{"formula": "amorphous InGaZnO4 (cooled at 270 K/ps)", "case": "In atom (bonded to 5 O; 3.89 Å from the defect) at an O vacancy (charge 0; the missing O was bonded to 2 In, 1 Ga and 1 Zn; nearest metals Ga at 1.6 Å, In at 1.9 Å, Zn at 2.0 Å, In at 2.3 Å and In at 3.6 Å)", "xc": "HSE06 on r²SCAN geometries", "remark": "such values missed their lab check, which had only other elements; a learned potential made the glass; the sign means little, as η is near 1", "¹¹⁵In quadrupolar coupling constant C_Q [MHz]": -181}